Computed values

[LDA (VWN)] AgIn4Bi (space group Pm): density of states N(E) averaged over approximately E_F ± 0.4 eV = 0.417 states/eV per atom
[DFT-PBEsol] Ti3Mo2Pt (space group P4/mmm), neutral hydrogen interstitial (H_i), cell size N_atoms = 24: density of states N(E) averaged over approximately E_F ± 0.4 eV = 0.883 states/eV per atom
[DFT-r2SCAN] Ta2Nb3VC3 (space group P3m1): density of states N(E) averaged over approximately E_F ± 0.4 eV = 0.379 states/eV per atom
[r2SCAN+D3(BJ)] Ta4VN5 (space group P-6m2), neutral B interstitial, 40-atom cell: density of states N(E) averaged over approximately E_F ± 0.4 eV = 0.179 states/eV per atom